Calculated properties

HSE06+D3(BJ) predicts that a neutral Mo-on-Nb antisite (site 2 of 2) in TaNb2MoS8 in Pmm2 (24-atom cell, from the pure elements) (remark: doubtful: it includes the strain energy of another functional's geometry) has an E_f of 0.79 eV.
r2SCAN gives neutral Nb_i in BaNb5O8 in P4/m, no. 83 (28-atom supercell, elemental reference states) an E_f of 7.69 eV.
TM predicts that neutral Zn_Hg (site 1 of 3) in CdHg4Te8Zn3 in Cmm2, no. 35 (32-atom supercell, elemental reference states) (remark: doubtful: it includes the strain energy of another functional's geometry) has an E_f of -0.43 eV.
r2SCAN gives neutral Vac_Hf (site 2 of 2) in Hf4MgZr5 in P4/mmm, no. 123 (40-atom supercell, elemental reference states) an E_f of 2.24 eV.
r2SCAN gives a neutral In vacancy in Ni5InP in P4/mmm (28-atom cell, from the pure elements) an E_f of 3.18 eV.
AM05 predicts that a neutral Pt-on-Te antisite in PtSnTe in Pca21 (24-atom cell, from the pure elements) (remark: doubtful: it includes the strain energy of another functional's geometry) has an E_f of 2.10 eV.
MS1 predicts that neutral Vac_H in AsFrH in C2/m, no. 12 (36-atom supercell, elemental reference states) (remark: doubtful: it includes the strain energy of another functional's geometry) has an E_f of 0.54 eV.
HSE06 predicts that neutral In_i in ordered Ag3In0.5Al0.5 in R-3, no. 148 (32-atom supercell, elemental reference states) (remark: doubtful: it includes the strain energy of another functional's geometry) has an E_f of 0.17 eV.